Computed values

When the reaction C6H5S* + H2 → PhSH + H* at a full inhibitor layer of benzenethiol (bound by PhSH → C6H5S* + ½ H2; 2.8 per nm²) on bare TiN(100) surface (A = 1.78 nm² per cell) is calculated with r2SCAN+rVV10, the H–S separation at the saddle point for the bond that forms is 1.45 Å, the H-H distance at the transition state, for a bond that the reaction breaks is 1.42 Å, the dTS(S–Ti) of the bond cleaved in the reaction is 2.63 Å, the lower bound on the imaginary frequency along the reaction coordinate at the transition state is 644 cm-1 and the ZPE correction to ETS (reference: separated reactants) is 0.05 eV.